HSE06 gives Sc_Si–Al_Si in 4H-silicon carbide (4H polytype, charge -1, spin 1/2, on the hexagonal site of Si and the quasi-cubic site of Si, about Cs symmetry, nucleus: Si with 4 C at 1.85 to 1.91 Å, 3.36 Å from the atom with the most spin, mean of 2 alike) (remark: the isotropic part lacks core polarization) a principal ²⁹Si hyperfine value (smallest in size) of 0.57 MHz, a principal ²⁹Si hyperfine value (middle in size) of 1.57 MHz and a principal ²⁹Si hyperfine value (largest in size) of 1.91 MHz.